crystal & system & method & remark & ¹⁷O quadrupole coupling C_Q (eQV_zz/h) [MHz] & EFG asymmetry parameter η \\
\hline
amorphous mixed oxide of indium, gallium and zinc in the atomic proportions 5:1:3 & O atom (bonded to 4 In at 2.18 to 2.47 Å), defect-free, quenched sample 1 & r2SCAN meta-GGA & such values missed their lab check; a learned potential made the glass & 2.69 & 0.85 \\